DFT results

Calculations on CuAuC₈N₆ (Cm, monoclinic) with rVV10 (remark: doubtful: it relaxed to a cell whose proportions differ from the given one's by over 8%) yield a mean electron effective mass of 7.70 electron masses.
Calculations on CdZrN₂ (R3̄m, rhombohedral) with r²SCAN yield a mean electron effective mass of 0.82 electron masses.
With mBJ, we obtain for Na2PbSe2O8 (R-3m) a mean electron effective mass of 0.58 electron masses.
With GFN1-xTB (tight binding), we obtain for SnSi₇C₈ (F4̄3m, cubic) a mean electron effective mass of 0.45 electron masses.
With GGA-PBEsol, we obtain for Mg₂Hg₂SSe₃ (P3m1, trigonal) a mean electron effective mass of 0.06 electron masses.
Calculations on NaZnSb (P63/mmc) with HSE yield a mean electron effective mass of 0.10 electron masses.
Calculations on Cs2SnF3Br (I4mm) with GGA-PBEsol (remark: doubtful) yield a mean electron effective mass of 0.54 electron masses.
With WC, we obtain for MgHg₃S₄ (I4̄2m, tetragonal) a mean electron effective mass of 0.06 electron masses.
With DFT-LDA, we obtain for SrPtSO₆ (P312, trigonal) (remark: doubtful) a mean electron effective mass of 3.46 electron masses.
With DFT-LDA, we obtain for Tl₂Na₂TiTe₄ (C222, orthorhombic) (remark: doubtful) a mean electron effective mass of 1.51 electron masses.
With r²SCAN, we obtain for Li₂LaAgI₆ (P3̄m1, trigonal) a mean electron effective mass of 3.94 electron masses.
With r2SCAN+D3(BJ), we obtain for Cd₄MgBeSe₅Te (Cm, monoclinic) a mean electron effective mass of 0.15 electron masses.
Calculations on MgYScHfO6 (R3) with GGA-PBEsol yield a mean electron effective mass of 1.02 electron masses.
With r²SCAN, we obtain for Ca₂LaRuO₆ (P1̄, triclinic) (remark: not the ground state) a mean electron effective mass of 1.07 electron masses.
Calculations on ZnSiSb2 (I-42d) with GGA-PBEsol yield a mean electron effective mass of 0.15 electron masses.
With GGA-PBEsol, we obtain for SiGe₂S₆ (Fdd2, orthorhombic) a mean electron effective mass of 2.47 electron masses.
With r²SCAN, we obtain for KNa₂H₃ (Immm, orthorhombic) a mean electron effective mass of 0.77 electron masses.
Calculations on Cs₃SeO₄F (P4̄3m, cubic) with r²SCAN yield a mean electron effective mass of 0.51 electron masses.
Calculations on Ag₂CaPbBr₆ (R3, rhombohedral) with DFT-LDA yield a mean electron effective mass of 0.83 electron masses.
Calculations on CsRbLi4As2 (Pmm2) with rVV10+SOC yield a mean electron effective mass of 0.19 electron masses.
Calculations on Sr₂AsBr (R3̄m, rhombohedral) with TPSS (remark: doubtful) yield a mean electron effective mass of 0.24 electron masses.
With r²SCAN, we obtain for CsKAsH (P3m1, trigonal) a mean electron effective mass of 0.31 electron masses.
Calculations on BaSnS₃ (R3̄c, rhombohedral) with GGA-PBEsol yield a mean electron effective mass of 0.95 electron masses.
Calculations on SrCdSn2O6 (R3) with r2SCAN+D3(BJ)-ATM yield a mean electron effective mass of 0.27 electron masses.
Calculations on BiGaS₃ (P2₁/m, monoclinic) with GGA-PBEsol yield a mean electron effective mass of 0.37 electron masses.
Calculations on GaBr₂I (P6₃/mmc, hexagonal) with r²SCAN yield a mean electron effective mass of 0.57 electron masses.
Calculations on LiCuGa₂Se₂S₂ (C2, monoclinic) with r²SCAN yield a mean electron effective mass of 0.20 electron masses.
Calculations on Ba₃SrZn₂As₂Sb₂ (Pm, monoclinic) with r²SCAN (remark: doubtful) yield a mean electron effective mass of 0.27 electron masses.
With GGA-PBEsol, we obtain for Mg2NBr (R3m) a mean electron effective mass of 0.18 electron masses.
Calculations on Cd₆ZnTe₇ (R3m, rhombohedral) with r²SCAN yield a mean electron effective mass of 0.10 electron masses.
Calculations on GaAl₄As₅ (Cm, monoclinic) with GGA-PBEsol (remark: doubtful) yield a mean electron effective mass of 0.32 electron masses.
Calculations on RbCsY₂Se₄ (P6̄m2, hexagonal) with LDA (VWN) yield a mean electron effective mass of 0.52 electron masses.